DFT results

r2SCAN with HSE06 band edges predicts that IrRe on amorphous Al2O3 (remark: a learned potential made the glass; doubtful) has a hole barrier of 3.60 eV.
r2SCAN predicts that the GaSb(100)/NiSi interface has an interface energy of 1.23 J/m².
r2SCAN gives the Ge(100)/ReSi interface an interface energy of 1.54 J/m².
r2SCAN+rVV10 predicts that P6_3/mmc Zr2N2S(10-10) deposited on Cmcm Al2TiO5(011) has a work of separation of 1.02 J/m², a shortest distance across of 2.04 Å and an interface dipole of 0.0495 eV.
r2SCAN+rVV10 with HSE06 band edges gives R-3c IrF3(01-12) grown on R-3c Al2O3(01-12), lattice match 2 a valence offset (film less substrate) of 2.25 eV and a conduction offset (film less substrate) of -2.71 eV.
r2SCAN+rVV10 gives Fm-3m CaS(100) deposited on R-3m Ba3As2O8(01-12) a work of separation of 0.683 J/m², a shortest distance across of 2.36 Å and an interface dipole of 1.20 eV.
r2SCAN+rVV10 with HSE06 band edges gives P-3m1 Nd2O2Se(01-11) grown on Pbca PdS2(001) (remark: 4f levels left out) a valence offset (film less substrate) of 0.0736 eV and a conduction offset (film less substrate) of 2.15 eV.
r2SCAN+rVV10 predicts that Ca3Al2As4 [C2/c] has a volume of 24 Å³ per atom.
r2SCAN+rVV10 with HSE06 band edges predicts that Pm-3m BaZrO3(100) grown on P4_2/mnm NiF2(100) has a valence offset (film less substrate) of 0.831 eV and a conduction offset (film less substrate) of -0.479 eV.
r2SCAN+rVV10 predicts that I-43m Li3NbO4(110) deposited on F-43m VFeSb(110) has a work of separation of 0.910 J/m², a shortest distance across of 1.90 Å and an interface dipole of -1.38 eV.
r2SCAN+rVV10 with HSE06 band edges predicts that P4_32_12 ZnP2(001) grown on R-3m Sb2Te3(0001) has a valence offset (film less substrate) of -0.427 eV and a conduction offset (film less substrate) of 1.49 eV.
r2SCAN+rVV10 with HSE06 band edges gives Pm-3m NiAl(110) on top of Fd-3m Lu2Ti2O7(110) (remark: this method failed a lab check: a barrier's change between two metals on one substrate) an electron barrier of 0.587 eV and a hole barrier of 3.69 eV.
r2SCAN+rVV10 gives C2/m Al2O3(100) deposited on Pbam PbZrO3(001) a work of separation of 1.90 J/m², a shortest distance across of 1.87 Å and an interface dipole of 1.27 eV.
r2SCAN+rVV10 predicts that Fm-3m Xe(111) on P-3m1 CaMg2As2(0001), fit 2 has a work of separation of 0.154 J/m², a shortest distance across of 3.45 Å and an interface dipole of -0.374 eV.
r2SCAN+rVV10 gives a Ca2N contact to monolayer ZrS2 (remark: the sheet didn't stay whole) a unrelaxed work of separation of 2.34 J/m², a spacing of 2.28 Å, a work function of the contact of 3.59 eV and a change of vacuum level on adding the sheet of 1.58 eV.
r2SCAN+rVV10 predicts that P2_1/c MoO2(100) deposited on P-4m2 CdZnTe2(100) [zincblende (110)] (remark: this method failed a lab check: work of separation) has a work of separation of 0.451 J/m².
r2SCAN+rVV10 gives V(110) on ThO2(111) (fluorite structure) a spacing of 1.45 Å.
r2SCAN+rVV10 predicts that Pmmn Cu3Sn(001) on Fm-3m TiN(100) has a work of separation of 1.17 J/m², a shortest distance across of 2.09 Å and a contact potential of 1.74 eV.
r2SCAN+rVV10 gives P4/mbm Nb3B2(100) deposited on P2_1/c La2SiO5(010) a shortest distance across of 2.12 Å and an interface dipole of 1.64 eV.
r2SCAN+rVV10 gives I-42m Ag2BaGeS4(100) on P63/mmc BaAgP(0001) a work of separation of 0.728 J/m², a shortest distance across of 3.14 Å and an interface dipole of 2.60 eV.
r2SCAN+rVV10 with HSE06 band edges predicts that P-3m1 HfS2(0001) grown on Fd-3m Ge(111) has a valence offset (film less substrate) of -0.904 eV and a conduction offset (film less substrate) of 0.271 eV.
r2SCAN with HSE06 band edges predicts that the Ga2AsP(001)/Rh interface (remark: this method failed a lab check: a barrier's change between two contacts on one III–V crystal; this method failed a lab check: a barrier's change between two nitrides or other such compounds on Si or Ge) has an electron barrier of 1.17 eV and a hole barrier of 0.643 eV.
r2SCAN+rVV10 gives P6_3/mmc WS2(0001) deposited on F-43m InP(111)B a work of separation of 0.334 J/m², a shortest distance across of 3.02 Å and an interface dipole of -0.329 eV.
r2SCAN+rVV10 gives Cmcm HfSi2(001) deposited on P4_2/mnm CrO2(100) a work of separation of 2.89 J/m², a shortest distance across of 1.64 Å and a contact potential of -2.15 eV.
r2SCAN with hybrid band edges predicts that amorphous Al0.9Ho0.1O1.29N0.14 on GaN (remark: a learned potential made the glass; this method failed a lab check: barrier for electrons; 4f levels left out) has an electron barrier of 2.44 eV.
r2SCAN+rVV10 predicts that a NbS2 contact to monolayer PdSe2 has a unrelaxed work of separation of 0.332 J/m², a spacing of 2.97 Å, a work function of the contact of 6.29 eV and a change of vacuum level on adding the sheet of -0.746 eV.
r2SCAN+rVV10 predicts that Pm-3m VIr3(110) deposited on P-43m Cu3VS4(110) (remark: this method failed a lab check: work of separation) has a work of separation of 2.48 J/m².
r2SCAN predicts that rock-salt LaN [Fm-3m] has a calculated band gap of 0.2 eV.
r2SCAN+rVV10 with HSE06 band edges gives monolayer MoS2 on Ru(10-11) (remark: this method failed a lab check: a barrier's change between two contacts, against spectra) an electron barrier of 0.896 eV and a hole barrier of 1.18 eV.
r2SCAN+rVV10 predicts that Fm-3m VN(100) deposited on I4/mmm In(101) has a work of separation of 0.874 J/m², a shortest distance across of 2.92 Å and a contact potential of -0.249 eV.
r2SCAN+rVV10 predicts that Pm-3m LaPd3(110) deposited on I4/mmm La2O2Te(103) has a shortest distance across of 2.13 Å and an interface dipole of 1.20 eV.
r2SCAN+rVV10 predicts that C2/c Nb2O5(100) deposited on C2/m Ca3V2O8(100) has a work of separation of 1.06 J/m², a shortest distance across of 1.99 Å and an interface dipole of 0.809 eV.